| Formula | Symmetry | System | Theory | Calculated E_g [eV] | observed |
|---|---|---|---|---|---|
| alpha-NaFeO2-type LiInSe2 | R-3m | - | r2SCAN meta-GGA | 1.28 | LiInSe2 (Pna21): band gap = 2.85 eV |
| ordered In0.25Ga0.75Se | P3m1 | - | GW (G0W0 from PBEsol) | 1.25 | - |
| TaVO5 | Pm | - | WC | 0.79 | - |
| SrAuBi | P63/mmc | +0.5% biaxial strain in the (10-10) plane | DFT (PBE) | 0.00 | - |